When neutral Va_{Se} in orthorhombic PdSe2 (Pd-rich limit, 24-atom supercell) is calculated with DFT (r2SCAN) (remark: doubtful: it includes the strain energy of another functional's geometry), the formation energy is 0.96 eV. When neutral Si_{C} in 2H-SiC [No. 186] (calculated in a cell of 48 atoms) is calculated with DFT (PBEsol), the mean outward shift of the defect site's first shell of neighbours is 0.264 Å and the largest shift of a host atom is 0.270 Å. We ran DFT (PBEsol) on the (100) surface plane of tetragonal Ni3Fe [No. 139] (t_film = 7.0 Å) and found that its surface energy is 2.69 J/m2. When the (110) surface plane of zinc-blende AlAs [No. 216] (t_film = 8.0 Å) is calculated with revPBE+D3(BJ), the electron affinity is 4.21 eV. Measurements on AlAs (F-43m) find an electron affinity of 3.5 eV (approximate value). When Si_{P} in rhombohedral B2NP [No. 160] (1-in-7 replacement) is calculated with DFT (LDA), the substitution energy is 1.79 eV. We ran DFT (PBE) on the (11-20) surface plane of trigonal Ga2AlP2Sb [No. 156] (t_film = 4.1 Å) and found that its surface energy is 0.41 J/m2. When rhombohedral ordered Cd0.5Zn0.5Se [No. 160] is calculated with PET-OMat-S+D3(BJ) (machine-learned potential), the volume is 25.6 Å³/atom. We ran DFT (LDA) on Cr_{Fe} in trigonal MnFeNi [No. 156] (25% Cr substitution) and found that its density of states within about 0.4 eV of the Fermi level is 1.306 states/eV per atom. When neutral As_{Ta} in orthorhombic TaNbAsP [No. 44] (calculated in a cell of 36 atoms) is calculated with DFT (PBEsol), the density of states within about 0.4 eV of the Fermi level is 0.327 states/eV per atom. We ran DFT (r2SCAN) on the (010) surface of Al3P2As [Imm2] (11.8 Å film) and found that its ionization potential is 5.74 eV. When a sheet of ZrNCl [R-3m] (2 layers) is calculated with PBE+D3(BJ), the ionization potential is 6.59 eV. When the (001) surface of moganite (SiO2) [C2/c] (10.3 Å film) is calculated with SevenNet-0+D3(BJ) (machine-learned potential), the surface energy is 2.22 J/m2. As measured, SiO2 (phase not stated) has a mean surface energy of 0.307 J/m² (silica).